First-principles data

When double perovskite Sr2AlTaO6 (Fm-3m) (-1.2% uniaxial strain along [001]) is calculated with HSE06, the lowest optical phonon frequency at Γ (imaginary shown as negative) is 22.66 cm-1.

When In2SeS (#10) is calculated with r2SCAN (remark: without LO-TO splitting), the highest Γ-point phonon frequency is 315 cm-1.